Compound	Symmetry	Case	Theory	Remark	Defect formation energy [eV]
orthorhombic Co3NiSi8 (cobalt nickel silicide)	Pmmm	neutral vacant Si site (next to 3 Co, 1 Ni and 6 Si), 24-atom cell, from the pure elements	revPBE	doubtful: it includes the strain energy of another functional's geometry	1.9